Simulation summary

When the reaction C6H9* + H2 → hexyne + H* at a full inhibitor layer of 3-hexyne (bound by hexyne → C6H9* + ½ H2; 3.3 per nm²) on bare (110) face of molybdenum (at a gas pressure of 10 Pa, in a 1.54 nm² simulation cell) is calculated with transition-state theory on r²SCAN+rVV10 (remark: this method missed its lab check on layers' densities and losses; the reference surface relaxed to a lower form), the E_a,des of the gaseous product at 250 °C (Arrhenius) is 3.00 eV, the log10(A_des / s⁻¹) for the gaseous product at 250 °C is 20.5 and the log10(k_des/s⁻¹) of the gaseous product at 250 °C is -8.4.
We ran transition-state theory on r²SCAN+rVV10 on the reaction O-H* + Mo(NtBu)2(NMe2)2 → O-Mo(NtBu)2(NMe2)* + HNMe2 (Mo(NtBu)2(NMe2)2 = bis(tert-butylimido)bis(dimethylamido)molybdenum) on methylated amorphous SiO2 with 2.8 × 10¹⁴ Si-CH3/cm² and 1.4 × 10¹⁴ OH/cm² (SiOCH model) (at a gas pressure of 10 Pa, in a 1.45 nm² simulation cell) (remark: not checked against measurements; one patch of a glass that a learned potential made; the slab may have a lower form) and found that its E_a,des of the gaseous product at 250 °C (Arrhenius) is 0.73 eV, its log10(A_des / s⁻¹) for the gaseous product at 250 °C is 18.2 and its log10(k_des/s⁻¹) of the gaseous product at 250 °C is 11.2.
We ran transition-state theory on HSE06-D3(BJ)//r²SCAN+rVV10 on the reaction [C4H10O3P]H* + Hf(NMe2)4 → [C4H10O3P]Hf(NMe2)3* + HNMe2 (Hf(NMe2)4 = tetrakis(dimethylamido)hafnium) at a full inhibitor layer of butylphosphonic acid (bound by BuPO3H2 + OH* → PC4H10O3* + H2O; 4.5 per nm²) on hydroxylated m-ZrO2(-111) slab carrying 4.5 bridging OH per nm² (at a gas pressure of 10 Pa, in a 1.33 nm² simulation cell) (remark: not checked against measurements; a product has no bond to the surface, and might desorb; other bonds change too; the reference layer relaxed to a lower form; the separated products may be too high; with estimated vibrations) and found that its E_a,des of the gaseous product at 250 °C (Arrhenius) is 0.48 eV and its log10(k_des/s⁻¹) of the gaseous product at 250 °C is 12.3.
We ran transition-state theory on optB88-vdW//r²SCAN+rVV10 on the reaction C5H9O2* + H2O → tBuCOOH + OH* at a full inhibitor layer of pivalic acid (bound by tBuCOOH + NH2* → C5H9O2* + NH3; 3.4 per nm²) on NH2/NH-terminated amorphous Si3N4 (4.3 NH2/nm², 4.3 NH/nm²) (at a gas pressure of 10 Pa, in a 1.16 nm² simulation cell) (remark: r2SCAN+rVV10 missed its lab check on layers' densities and losses; its edge-sharing tetrahedra may be unusually reactive; one patch of a glass that a learned potential made; the slab has a lower form) and found that its E_a,des of the gaseous product at 250 °C (Arrhenius) is 1.05 eV and its log10(k_des/s⁻¹) of the gaseous product at 250 °C is 7.6.
When the reaction O-H* + TiCl4 → O-TiCl3* + HCl on native copper oxide modeled as Cu2O(100) with 5.6 bridging OH nm⁻² (at a gas pressure of 10 Pa, in a 1.43 nm² simulation cell) is calculated with transition-state theory on HSE06-D3(BJ)//r²SCAN+rVV10 (remark: not checked against measurements; other bonds change too; with estimated vibrations), the E_a,des of the gaseous product at 250 °C (Arrhenius) is 0.58 eV and the log10(k_des/s⁻¹) of the gaseous product at 250 °C is 10.0.
We ran transition-state theory on r²SCAN+rVV10 on the reaction OH* + H2 → H* + H2O on amorphous MoO3 with 4.1 OH/nm² (model of the native oxide on Mo) (at a gas pressure of 10 Pa, in a 1.46 nm² simulation cell) (remark: not checked against measurements; one patch of a glass that a learned potential made; other bonds change too) and found that its E_a,des of the gaseous product at 250 °C (Arrhenius) is 0.79 eV, its log10(A_des / s⁻¹) for the gaseous product at 250 °C is 16.9 and its log10(k_des/s⁻¹) of the gaseous product at 250 °C is 9.3.
We ran transition-state theory on rev-vdW-DF2//r²SCAN+rVV10 on the reaction O-H* + WF6 → O-WF5* + HF on a-HfO2 with a surface OH coverage of 6.7 per nm² (at a gas pressure of 10 Pa, in a 1.19 nm² simulation cell) (remark: not checked against measurements; one patch of a glass that a learned potential made) and found that its E_a,des of the gaseous product at 250 °C (Arrhenius) is 0.59 eV and its log10(k_des/s⁻¹) of the gaseous product at 250 °C is 10.5.
We ran transition-state theory on HSE06-D3(BJ)//r²SCAN+rVV10 on the reaction C11H19O2* + H* → Hthd at a full inhibitor layer of 2,2,6,6-tetramethyl-3,5-heptanedione (enol) (bound by Hthd + OH* → C11H19O2* + H2O; 1.8 per nm²) on a-Al2O3 with a surface OH coverage of 7.2 per nm² (A = 1.11 nm² per cell) (remark: r2SCAN+rVV10 missed its lab check on layers' densities and losses; one patch of a glass that a learned potential made; the slab has a lower form) and found that its E_a,des of the gaseous product at 250 °C (Arrhenius) is 1.26 eV and its log10(k_des/s⁻¹) of the gaseous product at 250 °C is 6.3.
When the reaction O-H* + MoOCl4 → O-MoOCl3* + HCl on a-Ta2O5 with a surface OH coverage of 4.7 per nm² (at a gas pressure of 10 Pa, in a 1.27 nm² simulation cell) is calculated with transition-state theory on rev-vdW-DF2//r²SCAN+rVV10 (remark: not checked against measurements; one patch of a glass that a learned potential made; other bonds change too; the slab has a lower form), the E_a,des of the gaseous product at 250 °C (Arrhenius) is 0.38 eV and the log10(k_des/s⁻¹) of the gaseous product at 250 °C is 11.4.
When the reaction [C2H5O]* + MoO2Cl2 → Cl* + [C2H5O]MoO2Cl at a full inhibitor layer of ethanol (bound by EtOH + OH* → C2H5O* + H2O; 4.1 per nm²), less one molecule per cell, on a-TiO2 with a surface OH coverage of 4.1 per nm² (at a gas pressure of 10 Pa, in a 1.46 nm² simulation cell) is calculated with transition-state theory on ωB97M-V//r²SCAN+rVV10 (remark: not checked against measurements; in the adsorbed product the ligand only bridges to the surface; one patch of a glass that a learned potential made; with estimated vibrations), the E_a,des of the gaseous product at 400 °C (Arrhenius) is 1.53 eV and the log10(k_des/s⁻¹) of the gaseous product at 400 °C is 7.6.
When the reaction O-H* + MoCl5 → O-MoCl4* + HCl on OH-terminated 4H-SiC(0001) (one OH per surface Si atom) (at a gas pressure of 10 Pa, in a 0.98 nm² simulation cell) is calculated with transition-state theory on r²SCAN+rVV10 (remark: not checked against measurements; on the hexagonally stacked one of this polytype's two terraces), the E_a,des of the gaseous product at 250 °C (Arrhenius) is 0.25 eV, the log10(A_des / s⁻¹) for the gaseous product at 250 °C is 14.3 and the log10(k_des/s⁻¹) of the gaseous product at 250 °C is 11.9.
We ran transition-state theory on rev-vdW-DF2//r²SCAN+rVV10 on the reaction F* + BuSH → SBu* + HF (BuSH = butanethiol) on F-terminated TiN(111) (a full F monolayer on the sites of the next N layer) (at a gas pressure of 10 Pa, in a 0.93 nm² simulation cell) (remark: not checked against measurements) and found that its E_a,des of the gaseous product at 250 °C (Arrhenius) is 0.21 eV and its log10(k_des/s⁻¹) of the gaseous product at 250 °C is 12.7.
We ran transition-state theory on rev-vdW-DF2//r²SCAN+rVV10 on the reaction Ru(C6H6)(chd) → Ru(C6H6)* + chd (Ru(C6H6)(chd) = (benzene)(1,3-cyclohexadiene)ruthenium) on AlN(0001) with three NH2 and one NH3 per four surface Al atoms (at a gas pressure of 10 Pa, in a 1.00 nm² simulation cell) (remark: not checked against measurements; the polar slab has an unscreened field) and found that its E_a,des of the gaseous product at 250 °C (Arrhenius) is 0.48 eV and its log10(k_des/s⁻¹) of the gaseous product at 250 °C is 11.7.
We ran transition-state theory on HSE06-D3(BJ)//r²SCAN+rVV10 on the reaction O-H* + Si(nPr)(OMe)3 → O-Si(nPr)(OMe)2* + MeOH (Si(nPr)(OMe)3 = trimethoxy(propyl)silane) on amorphous WO3 with 4.1 OH/nm² (model of the native oxide on W) (at a gas pressure of 10 Pa, in a 1.46 nm² simulation cell) (remark: not checked against measurements; an upper limit; one patch of a glass that a learned potential made) and found that its E_a,des of the gaseous product at 250 °C (Arrhenius) is 0.65 eV and its log10(k_des/s⁻¹) of the gaseous product at 250 °C is 11.3.
We ran transition-state theory on rev-vdW-DF2//r²SCAN+rVV10 on the reaction Ru(tmm)(CO)3 → C7H5O3Ru* + H* (by C-H scission, and then H2O leaves to the gas; Ru(tmm)(CO)3 = tricarbonyl(trimethylenemethane)ruthenium) at a full inhibitor layer of acetylacetone (enol) (bound by Hacac + OH* → C5H7O2* + H2O; 2.8 per nm²), less one molecule per cell, on wz-CoO(0001) with 5.7 bridging OH nm⁻², as a model of the native oxide on cobalt (at a gas pressure of 10 Pa, in a 1.40 nm² simulation cell) (remark: not checked against measurements; other bonds change too; this method nearly closes the oxide's gap; with estimated vibrations) and found that its E_a,des of the gaseous product at 250 °C (Arrhenius) is 0.67 eV and its log10(k_des/s⁻¹) of the gaseous product at 250 °C is 10.3.
When the reaction O-H* + BCl3 → O-BCl2* + HCl on amorphous Si2N2O with surface coverages of 1.7 nm⁻² for NH2, 3.4 nm⁻² for OH and 3.4 nm⁻² for NH (at a gas pressure of 10 Pa, in a 1.18 nm² simulation cell) is calculated with transition-state theory on rev-vdW-DF2//r²SCAN+rVV10 (remark: not checked against measurements; its edge-sharing tetrahedra may be unusually reactive; one patch of a glass that a learned potential made; the adsorbed by-product has given its proton to another atom; the slab has a lower form), the E_a,des of the gaseous product at 250 °C (Arrhenius) is 0.53 eV and the log10(k_des/s⁻¹) of the gaseous product at 250 °C is 10.9.
When the reaction CHO2* → H* + CO2 at a full inhibitor layer of HCOOH (bound by HCOOH → CHO2* + ½ H2; 7.4 per nm²) on bare (110) face of tungsten (A = 1.48 nm² per cell) is calculated with transition-state theory on optB88-vdW//r²SCAN+rVV10 (remark: r2SCAN+rVV10 missed its lab check on layers' densities and losses), the E_a,des of the gaseous product at 250 °C (Arrhenius) is 1.24 eV and the log10(k_des/s⁻¹) of the gaseous product at 250 °C is 5.1.